Computed values

crystal  case  functional  remark  lowest-energy charge state over the entire Si0.75Ge0.25 bandgap [e]
a Si dangling bond (backed by three O) with added F near the interface of SiO2 on Si0.75Ge0.25(110) strained to Si  4.3 Å into the amorphous SiO2 from interface 2  r2SCAN  one site in one model; shallow levels aren't counted; a lower structure may be missing  0.00
regular Si atom (as a self-trapping site) near the interface of HfO2/SiO2 on Si0.75Ge0.25(001) strained to Si  0.9 Å into the amorphous SiO2 from interface 3, the second interface of SiO2 with HfO2, at a site bonded to 4 O  HSE06  one site in one model; shallow levels aren't counted  0.00